r2SCAN+D4 predicts that AlGa3Se8 (P1) (remark: doubtful: it includes the strain energy of another functional's geometry) has an energy of mixing from GaSe2 and AlSe2 in the P-1 structure of 1.319 meV/atom.